[r2SCAN+D4] tetragonal Li5NCl2 (space group I-4m2, no. 119): density = 1.81 g/cm³, energy above competing phases = 28 meV/atom
[r2SCAN+rVV10] In2HSe3I (space group Cm): density = 4.94 g/cm³, energy above competing phases = 94 meV/atom, cohesive energy = 2.89 eV/atom
[r2SCAN+rVV10] orthorhombic KTh2Se6 (space group Immm, no. 71): width of the hyperbolic range of photon energy = 1.62 eV, chroma C* = 10, lightness L* = 61, redness a* = 4, yellowness b* = 9, least plasma energy over polarisations = 0.16 eV
[r²SCAN] monoclinic Ca4MgTi2N6 (space group C2/m, no. 12): energy of formation = -1.34 eV/atom
[GGA-PBE] tetragonal Ba2Pb (space group P4/nmm, no. 129): volume = 47.1 Å³/atom
[r²SCAN] rhombohedral Li4EuP2 (space group R-3m, no. 166): energy of formation = -0.96 eV/atom
[a constant relaxation time in r2SCAN with spin-orbit coupling] tetragonal Sr2CaMgSn2 (space group P-4m2, no. 115), temperature: 600, doping: 20: Seebeck coefficient with 10²⁰ electrons per cm³ at 600 K from the bands alone = -222 μV/K, Seebeck coefficient with 10²⁰ holes per cm³ at 600 K from the bands alone = 186 μV/K
[HSE06+D3] hexagonal molybdenum sulfide selenide (space group P-6m2, no. 187): energy of formation = -0.81 eV/atom
[r2SCAN+U] Li2CrO3 (space group I4/mmm): energy of formation = -2.04 eV/atom
[r²SCAN] orthorhombic Tm3ScTe6 (space group Fdd2, no. 43): volume = 33.0 Å³/atom
[G₀W₀@r2SCAN (with r2SCAN's spin-orbit coupling added)] TeO2 (space group Fdd2): calculated least direct gap by G0W0 with spin-orbit coupling = 5.45 eV, calculated excess of the least direct gap over the band gap by G0W0 with spin-orbit coupling = 0.60 eV
[r²SCAN] tetragonal CeRhPN (space group P4/nmm, no. 129): energy of formation = -1.36 eV/atom
[r²SCAN] stannite copper manganese tin selenide: density = 5.40 g/cm³, energy above competing phases = 12 meV/atom, cohesive energy = 3.54 eV/atom; vs lab value: density 5.43 g/cm³ (tetragonal, X-ray density)
[r²SCAN] NaVO3 (space group R-3): static permittivity = 19.8; vs lab value: NaVO3 (C2/c): static permittivity 17 (single crystal, along c)
[r2SCAN+rVV10] monoclinic LiSi2P5 (space group C2/m, no. 12): energy of formation = -0.27 eV/atom
[r²SCAN] rhombohedral Pd3TlInS2 (space group R-3m, no. 166): volume = 19.6 Å³/atom